Computed values

DFT (PBEsol) predicts that in-plane diffusion of Nb in the Σ3 (111)/[1-10] symmetric tilt GB of BCC Mo (remark: the same calculation in r2SCAN missed its lab check) has an activation energy including any defect formation (along [1-10]) of 2.18 eV, an activation energy including any defect formation (along [11-2]) of 2.18 eV, an activation energy in the easiest direction minus the bulk's of -2.08 eV and an activation energy in the easiest direction minus the bulk's, plus the segregation energy of -2.10 eV.